Computed values

## Si0.5Ge0.5(100), with OH on each dimer's Si and H on its Ge, on alternate sides of the row, etch step (*Ge)2(*GeH)Si(OH) + HF(g) + HF(g) → (*Ge)2(*GeH)SiF + HF(g) + H2O(g) (HF replacing OH, with a second HF as the proton's relay), at the Si that starts bonded to O at 1.66, Ge at 2.39, Ge at 2.39 and Ge at 2.46 Å, whose 1.66 Å bond breaks, 1.22 nm² cell
HSE06-D3(BJ)//r2SCAN+rVV10 results
remark: r2SCAN+rVV10 missed its lab check on barriers; one random arrangement of the alloy
activation energy Ea with respect to the adsorbed reactant state: 0.93 eV
transition state energy ETS referenced to the free reactants: -0.20 eV
reverse barrier from the adsorbed products: 0.97 eV
overall Ea (max. rise from any state to a later one, incl. desorption): 0.93 eV

## gas-phase dissociative ionization e⁻ + PtCp(OH) → Pt(OH) + Cp⁺ + 2 e⁻
r2SCAN-D4//ωB97X-D3(BJ) results
remark: not checked against measurements
reaction threshold energy from thermochemistry at 0 K: 11.61 eV